We ran HSE06 on an O vacancy near the interface of HfO2 on SiO2 on Si(001) (0.4 Å into the amorphous SiO2 from interface 3, the second interface of SiO2 with HfO2, total charge +1, reaction: H in the O vacancy → the vacancy + H on a nearby anion) (remark: one path at one site in one model; not checked against measurements) and found that its forward barrier is 2.01 eV, its reverse barrier is 0.97 eV and its reaction energy (final less initial state) is 1.04 eV.
When an O vacancy near the interface of amorphous SiO2 on amorphous InGaZnO4 (3.1 Å into the amorphous InGaZnO4 from interface 2, total charge 0, reaction: the O vacancy + H2 → 2 H on its cations) is calculated with HSE06 (remark: one path at one site in one model; an end point may not be fully relaxed; more than one step, with one saddle converged; the path dips below its start; the reactants have a lower arrangement; not checked against measurements), the forward barrier is 0.07 eV.
When V_O defect in the interface region of a-HfO2 on a-InGaZn4O7 (2.7 Å into the amorphous InGaZn4O7 from interface 1, total charge +2, reaction: H in the O vacancy + H on a nearby anion → the vacancy + H2) is calculated with HSE06 (remark: one path at one site in one model; not checked against measurements), the forward barrier is 0.70 eV, the reverse barrier is 0.23 eV and the reaction energy (final less initial state) is 0.47 eV.
We ran HSE06 on an N DB with three Ga back bonds near the Si3N4/(1-100) GaN interface (1.0 Å into the GaN from interface 2, total charge 0, reaction: N• + H2 → N-H + H) (remark: one path at one site in one model; the start was held apart, and is no minimum; a doubtful saddle; no saddle lies above both ends; more than one step, with one saddle converged; not checked against measurements) and found that its forward barrier is 0.00 eV.
When a regular Al-O bond near the interface of Al2O3 on Al0.25Ga0.75N(0001) (1.6 Å into the amorphous Al2O3 from interface 1, the Ga face, (0001), of Al0.25Ga0.75N against Al2O3, total charge 0, reaction: among the atoms of Al-O + HF, a step that breaks O-Al, Al-F, O-H and Al-F and forms O-H, O-Al, Al-F and Al-F) is calculated with r2SCAN+rVV10 (remark: one path at one site in one model; a more direct path may be much lower; not checked against measurements), the forward barrier is 2.49 eV and the reverse barrier is 0.30 eV.
When host Hf-O bond close to the interface of an amorphous HfO2 film on amorphous In2O3 (2.0 Å into the amorphous HfO2 from interface 1, total charge 0, reaction: Hf-O + H2O → Hf-OH + H-O) is calculated with r2SCAN+rVV10 (remark: one path at one site in one model; the bonds that change differ from those named; may include a change elsewhere in the stack; not checked against measurements), the forward barrier is 1.30 eV, the reverse barrier is 1.37 eV and the reaction energy (final less initial state) is -0.07 eV.
When host Hf-O bond close to the interface of an amorphous HfO2 film on amorphous InGaZnO4 (2.3 Å into the amorphous HfO2 from interface 1, total charge 0, reaction: Hf-O + H2 → Hf-H + H-O) is calculated with r²SCAN (remark: one path at one site in one model; not checked against measurements), the forward barrier is 0.37 eV, the reverse barrier is 0.35 eV and the reaction energy (final less initial state) is 0.02 eV.
When Si dangling bond back-bonded to two Si and one O near the Al2O3/Si(001) interface (0.6 Å into the Si from interface 1, the upper (001) face of Si against Al2O3, total charge 0, reaction: Si-H → bare Si + H in a nearby bond) is calculated with HISS (remark: one path at one site in one model; the same calculation in HSE06 missed its lab check), the forward barrier is 3.20 eV, the reverse barrier is 0.85 eV and the reaction energy (final less initial state) is 2.35 eV.
When a regular Si-Si bond near the SiO2/Si(001) interface (model 3) (1.6 Å into the Si from interface 1, total charge 0, reaction: Si-Si + HF → Si-F + H-Si) is calculated with r2SCAN+rVV10 (remark: one path at one site in one model; an end point may not be fully relaxed; not checked against measurements), the forward barrier is 1.78 eV, the reverse barrier is 2.02 eV and the reaction energy (final less initial state) is -0.24 eV.
We ran HSE06 on a Ge dangling bond bonded to two Si atoms and one Ge atom near the interface between SiO2 and fully relaxed Si0.25Ge0.75(001) (0.9 Å into the Si0.25Ge0.75 from interface 1, total charge 0, reaction: Ge-H → bare Ge + H in a nearby bond) (remark: one path at one site in one model; this method missed its lab check) and found that its forward barrier is 2.20 eV.
When an O dangling bond (backed by one Si) near the interface of SiO2 on Si0.75Ge0.25(001) strained to Si (5.3 Å into the amorphous SiO2 from interface 1, total charge 0, reaction: O-H → bare O + H on a nearby anion) is calculated with HISS (remark: one path at one site in one model; not checked against measurements), the forward barrier is 3.08 eV, the reverse barrier is 0.51 eV and the reaction energy (final less initial state) is 2.57 eV.
When a Si dangling bond backed by two C and one N near the nitrided SiO2/4H-SiC(11-20) interface (0.6 Å into the 4H-SiC from interface 1, total charge 0, reaction: Si• + H2 → Si-H + H) is calculated with LC-ωPBE (remark: one path at one site in one model; the same calculation in HSE06 missed its lab check), the forward barrier is 0.53 eV, the reverse barrier is 0.09 eV and the reaction energy (final less initial state) is 0.44 eV.